First-principles data

Within r²SCAN+rVV10, CsRb2PbBr5 in Immm is found to have an abs(C_Q) for Rb of 8.90 MHz, a highest zero-field quadrupole resonance frequency of the Rb nuclei of 4.47 MHz, an EFG V_zz (Pb) of 4.56 ×10²¹ V/m² and a Pb-site field-gradient asymmetry parameter of 0.43.
Within r²SCAN, AsFe2NY in Cmcm, orthorhombic is found to have an abs(C_Q) for As of 1.07 MHz, a highest zero-field quadrupole resonance frequency of the As nuclei of 0.536 MHz, an EFG V_zz (N) of 0.78 ×10²¹ V/m², a N-site field-gradient asymmetry parameter of 0.59, an abs(C_Q) for N of 0.385 MHz and a highest zero-field quadrupole resonance frequency of the N nuclei of 0.346 MHz.
Within r²SCAN+U, FeMgNiO9P2 in Pnma, orthorhombic is found to have an abs(C_Q) for Ni of 17.2 MHz, a highest zero-field quadrupole resonance frequency of the Ni nuclei of 8.99 MHz, an EFG V_zz (Fe) of -1.71 ×10²¹ V/m² and a Fe-site field-gradient asymmetry parameter of 0.83.
Within r²SCAN, CaCoGe2 in Cmcm is found to have an abs(C_Q) for Co of 30.8 MHz, a highest zero-field quadrupole resonance frequency of the Co nuclei of 6.58 MHz, an EFG V_zz (Ge) of 9.25 ×10²¹ V/m², a Ge-site field-gradient asymmetry parameter of 0.42, an abs(C_Q) for Ge of 43.8 MHz and a highest zero-field quadrupole resonance frequency of the Ge nuclei of 7.20 MHz.